First-principles data

1. monolayer α-In₂Se₃-type Al₂S₂Se whose planes run S, Al, S, Al, Se from the bottom, the polar form is the one with its fourfold metal below, uniform polarization reversal at fixed lattice: r2SCAN (remark: not checked against measurements) barrier for switching out of the polar form 241.48 meV per 5-atom cell, switching barrier back from the reversed form 184.17 meV per 5-atom cell